First-principles data

DD-RSH-CAM gives an Er atom occupying a Si lattice site in Si₂CN₄ in Aea2 (remark: the carriers may be the host's own; a charge may not be stable; this method missed its lab check; 4f levels left out) a transition level above valence band (+3/+2) of 1.47 eV, a transition level below conduction band (+3/+2) of 5.98 eV, a transition level above valence band (+2/0) of 1.56 eV and a transition level below conduction band (+2/0) of 5.90 eV.
DD-PBE0 on r2SCAN geometries gives an extra Ni atom in phosphosilicate glass with one P to eight Si (energetically preferred site of each cell, arithmetic mean over cells) (remark: not checked against measurements; the glass is a bond-switching model) a transition level above valence band (+2/+1) of 4.55 eV and a transition level above valence band (+1/-1) of 6.73 eV.
r2SCAN with HSE06 band edges gives interstitial Cl in InAl3P4 in P-43m (an ordered alloy) (remark: a lower state may be missing; the host's gap may be too narrow) a transition level above valence band (+1/-1) of 1.41 eV and a transition level below conduction band (+1/-1) of 1.00 eV.
HISS gives a Mg atom occupying a Zn lattice site adjacent to a N atom occupying an O lattice site in InGaZnO₄ in P2/m (no cation disorder, O site with first shell of 2 Ga + 2 Zn at mean distance 2.03 Å, net spin moment 1 μB in charge state 0 and 0 μB in charge state -1) (remark: the pair isn't bound at some charges; this method missed its lab check) a transition level above valence band (0/-1) of 2.71 eV and a transition level below conduction band (0/-1) of 1.33 eV.